First-principles data

a Si vacancy near the interface of SiO2 on Si(111), 8.0 Å into the Si from interface 1, at a site bonded to 4 Si by hybrid DFT (HSE06) (remark: one site in one model; this method missed its lab check; includes rebonding) → configuration-coordinate difference ΔQ between the 0 and -2 charge states 11.0 amu^½ Å
zinc-blende CdTe [F-43m], vacancy of Cd, net spin 0 μB at charge 0 and 1 μB at charge -1 by hybrid DFT (HSE06) (remark: one charge is never the lowest (negative U)) → configuration-coordinate difference ΔQ between the q = 0 and q = -1 equilibrium geometries 19.38 amu^½ Å, max. atomic displacement, 0/-1 0.95 Å
β-Si3N4 [P63/m], B on Si's site next to a vacancy of N, on the N site with 3 Si neighbours at a mean 1.73 Å, net spin 1 μB at charge -1 and 0 μB at charge -2 by HISS (remark: one charge is never the lowest (negative U); the pair isn't bound at some charges) → configuration-coordinate difference ΔQ between the q = -1 and q = -2 equilibrium geometries 5.82 amu^½ Å, max. atomic displacement, -1/-2 0.85 Å
B4 zinc oxide, antimony-for-zinc substitution, M_tot = 0 μ_B at q = +3, M_tot = 1 μ_B at q = +2, metastable state at q = +3 by DFT (r2SCAN) (remark: one charge is never the lowest (negative U)) → configuration-coordinate difference ΔQ between the q = +3 and q = +2 equilibrium geometries 1.58 amu^½ Å, max. atomic displacement, +3/+2 0.12 Å
interstitial oxygen near the HfO₂/Si(001) heterointerface, 0.5 Å into the amorphous HfO2 from interface 1, the upper (001) face of Si against HfO2, bonded to 1 Hf + 2 Si at charge 0, bonded to 1 Hf + 1 Si at charge -2 by hybrid DFT (HSE06) (remark: one site in one model; one charge is only metastable; includes a wider rearrangement of the stack; the defect moves or rebonds away from this site; not converged with the cell's size; this method missed its lab check; includes rebonding) → configuration-coordinate difference ΔQ between the 0 and -2 charge states 28.9 amu^½ Å
interstitial C near the interface of SiO2 on the polar faces of 4H-SiC, 2.1 Å into the amorphous SiO2 from interface 1, the Si face, (0001), of 4H-SiC against SiO2, bonded to 1 O at charge +2, bonded to 1 H + 1 O + 1 Si at charge -1 by hybrid DFT (HSE06) (remark: one site in one model; a metastable level; its rebonding leaves an atom further out short of a bond; the defect moves or rebonds away from this site; its depth differs with its charge; this method missed its lab check; includes rebonding) → configuration-coordinate difference ΔQ between the +2 and +1 charge states 12.3 amu^½ Å
monoclinic HfO2 [P21/c], Si on Hf's site next to W on Hf's site, net spin 1 μB at charge +1 and 2 μB at charge 0, in a metastable form at charge 0 by HISS → configuration-coordinate difference ΔQ between the q = +1 and q = 0 equilibrium geometries 1.73 amu^½ Å, max. atomic displacement, +1/0 0.16 Å
O vacancy in the interfacial region between Al₂O₃ and the In-terminated InP(001) substrate, 3.3 Å into the amorphous Al2O3 from interface 2, the lower cation-terminated (001) face of InP against Al2O3, at a site bonded to 3 Al by hybrid DFT (HSE06) (remark: one site in one model; one charge is only metastable; a nearby site is lower; a lower state of another sort isn't counted; includes a wider rearrangement of the stack; a lower structure may be missing; this method missed its lab check; includes rebonding) → configuration-coordinate difference ΔQ between the +2 and 0 charge states 17.7 amu^½ Å
ordered Hf₀.₅Zr₀.₅O₂ [Pc], nitrogen-for-oxygen substitution, O position, neighbour shell 2 Hf + 1 Zr averaging 2.11 Å, spin moment 0 μB at q = +1, 1 μB at q = 0 by HISS (remark: one charge is never the lowest (negative U)) → configuration-coordinate difference ΔQ between the q = +1 and q = 0 equilibrium geometries 6.17 amu^½ Å, max. atomic displacement, +1/0 0.86 Å
fluorite calcium fluoride, oxygen-for-fluorine substitution, μ_tot(q = +2) = 1 μB, μ_tot(q = +1) = 0 μB by DD-r2SCAN → configuration-coordinate difference ΔQ between the q = +2 and q = +1 equilibrium geometries 4.14 amu^½ Å, max. atomic displacement, +2/+1 0.37 Å
zinc blende ZnSe, titanium-for-zinc substitution, μ_tot(q = +1) = 1 μB, μ_tot(q = 0) = 2 μB by HISS → configuration-coordinate difference ΔQ between the q = +1 and q = 0 equilibrium geometries 2.30 amu^½ Å, max. atomic displacement, +1/0 0.09 Å
α-quartz SiO2 [P3221], Ge on Si's site next to interstitial H, net spin 0 μB at charge +1 and 1 μB at charge 0 by HISS (remark: it has rearranged away from the named sites; one charge is never the lowest (negative U)) → configuration-coordinate difference ΔQ between the q = +1 and q = 0 equilibrium geometries 9.33 amu^½ Å, max. atomic displacement, +1/0 0.96 Å